First-principles data

formula & symmetry & theory & result \\
\hline
Ca4Cu3Ge & Pmm2 & DFT (r2SCAN) & G 22.4 GPa; Young's modulus of elasticity 57.2 GPa; Poisson's coefficient ν 0.27; density ρ 3.64 g/cc; B 42.0 GPa; universal elastic anisotropy (A$_U$) 0.36 \\
C$_{13}$H$_{13}$NO$_3$S & P$\bar{1}$ & r2SCAN+rVV10 & electron density-of-states effective mass 6.1 m₀; CB effective density of states at room temperature 3.7e+20 cm⁻³; E$_{CB2}$ − E$_{CB1}$ 0.03 eV; effective hole mass 11 m₀; m$_{dh}$* 10 m₀; effective density of states in the valence band at room temperature 8.1e+20 cm⁻³ \\
Cs3NaRe6(CN)6Se8 & Pmn21 & r2SCAN shifted to the HSE06 gap & zero-frequency electronic refractive index 2.35; high-frequency dielectric constant 5.54; index of refraction at 589 nm 2.52; Δn (long-wavelength limit) 0.011; birefringence at 589 nm 0.012; Abbe number 10 \\
La$_2$CuTe & Cmcm & r2SCAN+rVV10 & heat of formation -0.91 eV per atom \\